First-principles data

[hybrid DFT (HSE06)] TiHfSi (Pnma), neutral Ti self-interstitial, vs. pure elements, 24 atoms/cell (remark: doubtful: it includes the strain energy of another functional's geometry): formation energy = 5.04 eV
[hybrid DFT (HSE06)] MnC6N6H8O2 (C2/m), neutral H vacancy (site 3 of 3), 46-atom cell, from the pure elements (remark: doubtful: it includes the strain energy of another functional's geometry): formation energy = 2.12 eV
[DFT (r2SCAN)] CaPbTi2O6 (Amm2), neutral O interstitial, 40-atom cell, from the pure elements (remark: doubtful: it includes the strain energy of another functional's geometry): formation energy = 1.20 eV
[MACE-MPA-0 (machine-learned potential)] HfPt4Se9Te (P3m1), neutral Pt vacancy (site 2 of 4), 45-atom cell, from the pure elements (remark: doubtful: it includes the strain energy of another functional's geometry): formation energy = 2.06 eV
[MACE-MPA-0 (machine-learned potential)] Al₆NiRu₃ (Amm2), neutral Al monovacancy (site 2 of 6), vs. pure elements, 30 atoms/cell: formation energy = 2.00 eV
[SG4] MoNbZrN₃ (P3̄m1), neutral H interstitial, vs. pure elements, 48 atoms/cell (remark: doubtful: it includes the strain energy of another functional's geometry): formation energy = 0.45 eV
[r2SCAN+D4] GaZn₃O₄ (I4̄2m), neutral Ga-on-Zn antisite (site 2 of 2), vs. pure elements, 32 atoms/cell: formation energy = 1.40 eV
[vdW-DF3-opt2] Sn₂CaSb (P4/mmm), neutral Sb-on-Sn antisite, vs. pure elements, 32 atoms/cell (remark: doubtful: it includes the strain energy of another functional's geometry): formation energy = 0.08 eV
[hybrid DFT (HSE06)] AlIn₅ (Fmmm), neutral Al-on-In antisite (10-fold site), 24-atom simulation cell, In-rich chemical potentials (remark: doubtful: it includes the strain energy of another functional's geometry): formation energy = -0.30 eV
[SevenNet-0 (machine-learned potential)] Ti₂Se₃ (R3̄), neutral Ti monovacancy (site 2 of 3), 30-atom simulation cell, Ti-rich chemical potentials: formation energy = 2.39 eV
[DFT (r2SCAN)] PdLuAs (P31m), neutral H interstitial, vs. pure elements, 27 atoms/cell: formation energy = 0.78 eV
[DFT (PBEsol)] NbTaAsP (P1), neutral As-on-P antisite (site 1 of 2), vs. pure elements, 24 atoms/cell: formation energy = 0.81 eV